First-principles data

hexagonal V4AsPN2 (P-6m2) was studied in r2SCAN, where its largest spin moment within a sphere equals 1.07 μB and its best other order less best altermagnet equals -24 meV per magnetic atom. monoclinic PuO(OH) (P21/m) was studied in r2SCAN+U, where its largest spin moment within a sphere equals 4.40 μB. Within r2SCAN, tetragonal Ti2VRh (P4/mmm) is found to have a largest spin moment within a sphere of 1.51 μB. Hf4V2Al3C3 (C2/c) was studied in r2SCAN, where its largest spin moment within a sphere equals 0.11 μB, its mean spin splitting in the top 1 eV of filled states equals 0.017 eV, its mean spin splitting in the bottom 1 eV of empty states equals 0.019 eV and its best other order less best altermagnet equals 0.3 meV per magnetic atom. Within r2SCAN+rVV10, monoclinic Rb2PaPu2Se6 (C2/m) is found to have a largest spin moment within a sphere of 4.83 μB. monoclinic Tl2Cr2SiTe6 (C2/m) was studied in r2SCAN+rVV10, where its largest spin moment within a sphere equals 3.12 μB. Within r2SCAN+U, cubic AcCrO3 (Pm-3m) is found to have a largest spin moment within a sphere of 2.36 μB. tetragonal Cu2CoCl4 (I-42m) was studied in r2SCAN+U, where its largest spin moment within a sphere equals 2.54 μB.